First-principles data

Ag$_{2}$SeO$_{3}$ (space group No. 14) | r²SCAN+rVV10 | net magnetization 0.0 μB/atom
Al$_{2}$Mo$_{4}$O$_{9}$ (space group No. 165) | DFT-HSE06 | net magnetization 0.0 μB/atom
Pb$_{2}$Au$_{4}$O$_{8}$(O$_{2}$) (space group No. 13) | r²SCAN+rVV10 | net magnetization 0.0 μB/atom
LiCu3Ni2Ge2S8 (space group P2) | DFT-r2SCAN | net magnetization 0.0 μB/atom